Compound	System	Theory	Result
the first transition state in the aqueous cleavage of the Zr-O bond of ZrF3-OSi(OH)3 (a cluster model of a silicate of Zr) by HF2⁻	3 further explicit waters, etchant at 1 mol/L, a path on which the metal first binds the new group; at this point: Zr-F forms and H transfer	ωB97M-V/SMD//B3LYP-D4	Wiberg index of the scissile Zr–O bond to the leaving group 0.74; IAO charge on the central Zr atom 1.86 e; IAO partial charge of the leaving oxygen atom -0.97 e; Wiberg bond index (WBI) for the incipient Zr–F bond 0.08
HCl/Ge(100) at a coverage of 0.8 HCl per nm² (starting from the clean p(2×2) buckled-dimer surface)	recoil ejection of Cl from the surface, one trajectory with 4.011 eV imparted along the outward normal to the topmost atom, Cl, held to the surface by 1 Cl-Ge bond, 1.28 nm² surface cell at 0 K	r2SCAN molecular dynamics	ΔPE at 13.13 fs 0.89 eV; ΔPE at 24.12 fs 1.67 eV; ΔPE at 41.72 fs 2.45 eV; ΔPE at 61.52 fs 2.91 eV; ΔPE at 83.52 fs 3.15 eV